Computed values

Formula, Symmetry, Case, Method, Remark, Surface energy [J/m2]
mercury selenide(100), Pmn21, film 7.9 angstroms in thickness, PBEsol, "doubtful: the cells may differ in a second way, such as a distortion that only some of them made, so their differences needn't come from the stated change", 0.02
KInSbH(11-20), R3m, film 13.6 angstroms in thickness, r2SCAN+D3(BJ), -, 0.49